Computed values

crystal, system, functional, remark, A_iso(¹¹⁵In) [MHz], A_min(¹¹⁵In) (hyperfine principal value of smallest magnitude) [MHz], ¹¹⁵In A-tensor principal value (middle by absolute value) [MHz], largest-magnitude eigenvalue of the In-115 hyperfine matrix [MHz]
amorphous InGaZnO4, "In atom (neighbours O at 2.12, 2.14, 2.19, 2.20, 2.22 and 2.33 Å; nearest metal In at 3.16 Å; 4.0 Å from the defect) at an O vacancy (charge +1; the missing O was bonded to 2 Ga and 1 Zn; nearest metals Ga at 1.8 Å, Ga at 1.8 Å, Zn at 2.4 Å, Ga at 3.9 Å and In at 3.9 Å)", LAK on r²SCAN geometries, not checked against measurements; a learned potential made the glass; the isotropic part lacks core polarization; this form is never the stable one in HSE06, -16.9, -16.0, -17.2, -17.5